According to GGA-PBEsol, BaLuAuS2Te (space group Cmcm, no. 63) has a formation energy of -1.4 eV atom⁻¹.

According to HSE, RbBiCl6 (space group R-3m) has a volume of 36 Å³ per atom.